Crystal; Space group; System; Functional; Volume [Å³ per atom]
Sn3Si; Imm2, orthorhombic; at 1 GPa; LDA; 29.7